DFT results

We ran GGA-PBE on AgSnSe2 [R-3m] and found that its magnetic moment per atom is 0.00 μ_B/atom. When MnVSe2 [Pnnm] is calculated with r²SCAN, the magnetic moment per atom is 0.00 μ_B/atom. When KNi4Se3 [P4/mmm] is calculated with r2SCAN+rVV10, the magnetic moment per atom is 0.04 μ_B/atom. When CsMgBr3 [P63/mmc] is calculated with HSEsol, the magnetic moment per atom is 0.00 μ_B/atom. We ran r2SCAN+rVV10 on LiMnF5 [Pmmn] and found that its magnetic moment per atom is 0.00 μ_B/atom. We ran GGA-PBE on Li2Al [Cmcm] and found that its magnetic moment per atom is 0.00 μ_B/atom. When NaLi2BeAlS4 [C2] is calculated with r2SCANh, the magnetic moment per atom is 0.00 μ_B/atom. When CaSn2P2 [P-3m1] is calculated with r²SCAN, the magnetic moment per atom is 0.00 μ_B/atom. When KLuO2 [R-3m] is calculated with HSE, the magnetic moment per atom is 0.00 μ_B/atom. When Sc12Co4Ru3 [Immm] is calculated with r²SCAN, the magnetic moment per atom is 0.02 μ_B/atom. We ran r2SCAN+rVV10 on TlLuSe2 [Fd-3m] and found that its magnetic moment per atom is 0.00 μ_B/atom. We ran HSEsol on KYGeS4 [P21] and found that its magnetic moment per atom is 0.00 μ_B/atom. We ran r2SCAN+rVV10 on FeCr(BO3)2 [R-3] and found that its magnetic moment per atom is 0.20 μ_B/atom. We ran r²SCAN on ErSF [P4/nmm] (remark: 4f moments left out) and found that its magnetic moment per atom is 0.00 μ_B/atom. We ran r²SCAN on La2NiO3F2 [Cccm] and found that its magnetic moment per atom is 0.00 μ_B/atom. When BaCo2Si2 [I4/mmm] is calculated with GGA-PBEsol, the magnetic moment per atom is 0.00 μ_B/atom. We ran r²SCAN on rock-salt LuTe [Fm-3m] and found that its magnetic moment per atom is 0.00 μ_B/atom. We ran GGA-PBEsol on Ca2HgTeO6 [P-1] and found that its magnetic moment per atom is 0.00 μ_B/atom. We ran GGA-PBE on Fe3O4Br [Cc] and found that its magnetic moment per atom is 0.00 μ_B/atom. We ran r²SCAN on K2HgS2 [I4/mmm] and found that its magnetic moment per atom is 0.00 μ_B/atom. When Fe6SiP2 [P-6] is calculated with GGA-PBE, the magnetic moment per atom is 1.14 μ_B/atom. When Co9O [P-3m1] is calculated with GGA-PBE, the magnetic moment per atom is 1.32 μ_B/atom. We ran r²SCAN on Li3AuC4 [R-3m] and found that its magnetic moment per atom is 0.00 μ_B/atom. We ran GGA-PBE on Ba2NdBiO6 [P21/c] (remark: 4f moments left out) and found that its magnetic moment per atom is 0.00 μ_B/atom.